DFT results

Q: What does DFT-r2SCAN give for AlC2Hf2Zr (P63/mmc)?
A: The bulk elastic modulus is 159 GPa.

Task: estimate the DFT-r2SCAN result for the (11-2) surface of NbW9 (P2/m).
Answer: work function φ 4.8 eV

Task: estimate the r²SCAN+rVV10 result for LaNi2(111) (Fd-3m) on an aluminum nitride (10-10) (P63mc) substrate, fit 2.
Answer: shortest film–substrate distance 1.94 Å and dipole-induced potential shift at the interface -0.957 eV

Task: estimate the r²SCAN+rVV10 result for Fm-3m RbBr(100) on P43212 ZnP2(001).
Answer: W_sep 0.409 J m-2, shortest film–substrate distance 2.80 Å and dipole-induced potential shift at the interface -2.19 eV

Task: estimate the r²SCAN+rVV10 result for NdCd(100) (Pm-3m) on an indium fluoride (11-20) (R-3c) substrate.
Answer: shortest film–substrate distance 2.24 Å and dipole-induced potential shift at the interface -2.94 eV

Task: estimate the DFT-r2SCAN result for GaN5Ti2Zn2 (Cc).
Answer: cell volume per atom 12 Å^3/atom

Q: What does r²SCAN+rVV10 with HSE06 band edges give for the dicobalt silicide (100) (Pnma)/tin dioxide (100) (P42/mnm) interface, fit 2 (remark: this method failed a lab check: a barrier's change between two metals on one substrate)?
A: The E_c − E_F at the interface is -0.378 eV and the E_F − E_v at the interface is 3.23 eV.

Task: estimate the HSE06 + spin-orbit coupling result for the Ga0.5625In0.4375As–In0.75Ga0.25As0.25P0.75 heterointerface grown on In0.375Al0.625As(001).
Answer: CBM of In0.75Ga0.25As0.25P0.75 relative to Ga0.5625In0.4375As 0.216 eV, VBM of Ga0.5625In0.4375As relative to In0.75Ga0.25As0.25P0.75 0.315 eV, theoretical E_g(Ga0.5625In0.4375As) 0.719 eV and theoretical E_g(In0.75Ga0.25As0.25P0.75) 1.25 eV

Task: estimate the DFT-r2SCAN result for the interface between nickel germanide and In2AsP(001).
Answer: specific interfacial energy 1.00 J m-2

Task: estimate the DFT-r2SCAN result for FeHfSb (F-43m).
Answer: cell volume per atom 19 Å^3/atom

Q: What does DFT-PBEsol give for C6Ga6Lu4Mo3Nb5 (Cm)?
A: The cell volume per atom is 15 Å^3/atom.

Q: What does r²SCAN+rVV10 give for Pd3S(001) (Cmcm) on a gallium phosphide (110) (F-43m) substrate?
A: The shortest film–substrate distance is 2.37 Å and the dipole-induced potential shift at the interface is -0.414 eV.

Q: What does DFT-r2SCAN give for Al15NbTa2Zr2 (I4mm)?
A: The ΔH_f is -0.4 eV atom⁻¹.

Q: What does HSE06 + spin-orbit coupling give for the Ga0.125In0.875As–Al0.25In0.75As heterointerface grown on In0.625Al0.375As(001)?
A: The CBM of Al0.25In0.75As relative to Ga0.125In0.875As is 0.335 eV, the VBM of Ga0.125In0.875As relative to Al0.25In0.75As is 0.168 eV, the theoretical E_g(Ga0.125In0.875As) is 0.362 eV and the theoretical E_g(Al0.25In0.75As) is 0.866 eV.

Q: What does r²SCAN+rVV10 with HSE06 band edges give for the strontium disulfide (112) (I4/mcm)/calcium stannate (010) (Pnma) heterojunction?
A: The VBM of SrS2 relative to CaSnO3 is 3.22 eV and the CBM of SrS2 relative to CaSnO3 is 1.39 eV.

Q: What does r²SCAN+rVV10 with HSE06 band edges give for the lead selenide (110) (Fm-3m)/manganese dioxide (110) (P42/mnm) heterojunction, fit 2?
A: The VBM of PbSe relative to MnO2 is 1.56 eV and the CBM of PbSe relative to MnO2 is 0.0929 eV.